Calculated properties

- Cd3BeSe4 (#215): HSE06 with spin-orbit coupling where it matters, averaged at 300 K, over all directions HSE06 mean hole effective mass mh* 1.18 m0
- Tl4Ge8S3 (#164), start: r²SCAN: G₀W₀@r²SCAN min. Eg^dir (G0W0, r2SCAN start) 0.82 eV, smallest vertical gap minus band gap by single-shot GW on r2SCAN orbitals 0.00 eV